{"formula": "MoReS8W2", "sg": "Imm2, no. 44", "xc": "r²SCAN+SOC", "DOS near EF (about ±0.4 eV) [states/eV per atom]": 0.231}
{"formula": "Ta13Nb3", "sg": "Amm2", "case": "neutral Ta vacancy (site 5 of 7), 32-atom cell", "xc": "r²SCAN+SOC", "remark": "doubtful", "DOS near EF (about ±0.4 eV) [states/eV per atom]": 1.178}
{"formula": "N4Nb2TaV", "sg": "P3m1, no. 156", "xc": "SOGGA", "DOS near EF (about ±0.4 eV) [states/eV per atom]": 0.169}
{"formula": "B20 NiSi", "sg": "P213", "case": "Ag substituting for Si, 1 in 16", "xc": "DFT (PBEsol)", "DOS near EF (about ±0.4 eV) [states/eV per atom]": 0.331}
{"formula": "AsGa6N3P2", "sg": "Pm, no. 6", "case": "neutral gallium vacancy (site 4 of 6), 24-atom simulation cell", "xc": "HSE06 hybrid DFT", "DOS near EF (about ±0.4 eV) [states/eV per atom]": 0.105}
{"formula": "Al6MnTa6", "sg": "R-3m, no. 166", "case": "tantalum-site tungsten (14-fold site), substitution level 1/24", "xc": "EV93", "remark": "not the ground state", "DOS near EF (about ±0.4 eV) [states/eV per atom]": 0.618, "spin polarisation of the electronic states near the Fermi level [%]": -13.77, "net spin magnetic moment per cell [μ_B]": 9.759, "maximum local spin moment [μ_B]": 2.482}
{"formula": "In6Se3S5", "sg": "R3m", "case": "P substituting for S (site 1 of 3), 1 in 10", "xc": "HSE06 hybrid DFT", "DOS near EF (about ±0.4 eV) [states/eV per atom]": 0.127}
{"formula": "CaCo5", "sg": "P6/mmm, no. 191", "xc": "DFT-LDA", "DOS near EF (about ±0.4 eV) [states/eV per atom]": 1.545, "spin polarisation of the electronic states near the Fermi level [%]": -71.52, "maximum local spin moment [μ_B]": 1.628}
{"formula": "HfTiAsP", "sg": "P63mc", "case": "Se substituting for P, 1 in 8", "xc": "HISS", "DOS near EF (about ±0.4 eV) [states/eV per atom]": 0.244}
{"formula": "CrFe2Mo3", "sg": "Amm2, no. 38", "xc": "r2SCAN meta-GGA", "remark": "doubtful", "DOS near EF (about ±0.4 eV) [states/eV per atom]": 0.658, "spin polarisation of the electronic states near the Fermi level [%]": 4.73, "maximum local spin moment [μ_B]": 2.797}
{"formula": "P2Rh5SnY", "sg": "P4/mmm, no. 123", "case": "neutral nitrogen in an interstitial position, 36-atom simulation cell", "xc": "HISS", "DOS near EF (about ±0.4 eV) [states/eV per atom]": 0.238}
{"formula": "MgO4Ti2", "sg": "R3m, no. 160", "case": "oxygen-site sulfur (site 4 of 4), substitution level 1/16", "xc": "r²SCAN+D3(BJ)", "DOS near EF (about ±0.4 eV) [states/eV per atom]": 0.483}
{"formula": "Ni8SnAs2", "sg": "P-1", "xc": "DFT-LDA", "DOS near EF (about ±0.4 eV) [states/eV per atom]": 0.730}
{"formula": "CuPt2Zn", "sg": "I4/mmm, no. 139", "case": "neutral platinum on the copper site, 32-atom simulation cell", "xc": "r²SCAN+SOC", "DOS near EF (about ±0.4 eV) [states/eV per atom]": 0.467}
{"formula": "F6MgV", "sg": "R-3, no. 148", "case": "neutral fluorine self-interstitial, 32-atom simulation cell", "xc": "optB88-vdW", "DOS near EF (about ±0.4 eV) [states/eV per atom]": 0.436, "spin polarisation of the electronic states near the Fermi level [%]": 94.18, "net spin magnetic moment per cell [μ_B]": 2.99, "maximum local spin moment [μ_B]": 0.851}
{"formula": "Co4MgZr", "sg": "F-43m, no. 216", "case": "neutral zirconium on the cobalt site, 24-atom simulation cell", "xc": "HSE06 hybrid DFT", "DOS near EF (about ±0.4 eV) [states/eV per atom]": 0.359, "spin polarisation of the electronic states near the Fermi level [%]": -5.78, "net spin magnetic moment per cell [μ_B]": 20.15, "maximum local spin moment [μ_B]": 1.867}